r2SCAN gives sulfur replacing oxygen (S_O) (site 8 of 8) in SiO2 in P1, triclinic (site fraction 1/40) (remark: doubtful: the cell isn't fully relaxed) a substitution energy E_sub of 3.78 eV.
PBEsol gives Pb substituting for Ag in AgCu4Al3 in Pmma (1 in 4) (remark: doubtful) a substitution energy E_sub of 1.76 eV.
r²SCAN-L predicts that germanium replacing gallium (Ge_Ga) in Ga2Ag2S3Te in C2, monoclinic (site fraction 1/8) (remark: doubtful: it includes the strain energy of another functional's geometry) has a substitution energy E_sub of 1.86 eV.
MACE-MPA-0 (machine-learned potential) predicts that lithium replacing gallium (Li_Ga) in Ga2ZnMgSr in I-4m2, tetragonal (site fraction 1/10) has a substitution energy E_sub of 0.80 eV.